WO2 (Fm-3m), (001) plane strained biaxially by +1%, remaining dimensions unchanged
functional: PET-MAD-S 1.6 (machine-learned potential)
strain energy Es: 4.251 meV atom⁻¹
average in-plane normal stress (+ tensile, − compressive): 6.918 GPa

L21 CrCo2Al, (001) biaxial strain, ε = +2%
functional: PET-OMat-S (machine-learned potential)
strain energy Es: 7.125 meV atom⁻¹
average in-plane normal stress (+ tensile, − compressive): 5.015 GPa

chalcopyrite CdSnAs2 (I-42d), (100) biaxial strain, ε = -1%
functional: r²SCAN+rVV10
strain energy Es: 1.268 meV atom⁻¹
average in-plane normal stress (+ tensile, − compressive): -0.730 GPa

Ge3Si (Pmma), (010) biaxial strain, ε = -3%
functional: DFT-r2SCAN
strain energy Es: 23.90 meV atom⁻¹
average in-plane normal stress (+ tensile, − compressive): -5.971 GPa

WInO4 (Cmmm), (001) biaxial strain, ε = +1%
functional: PET-MAD-S 1.6 (machine-learned potential)
strain energy Es: 2.739 meV atom⁻¹
average in-plane normal stress (+ tensile, − compressive): 3.755 GPa

TiRh2 (Cmmm), +1% biaxial strain in the (001) plane, other dimensions held
functional: PET-OMAD-S (machine-learned potential)
strain energy Es: 4.105 meV atom⁻¹
average in-plane normal stress (+ tensile, − compressive): 4.598 GPa

BeZnTe2 (R3m), (0001) biaxial strain, ε = +2.4%
functional: mBEEF
strain energy Es: 11.99 meV atom⁻¹
average in-plane normal stress (+ tensile, − compressive): 2.273 GPa

Sn3PtS6Se2 (P3m1), uniaxially strained by +1.2% along [11-20]
functional: PET-OMat-S+D3(BJ) (machine-learned potential)
strain energy Es: 1.062 meV atom⁻¹
σ (uniaxial, tension positive): 1.283 GPa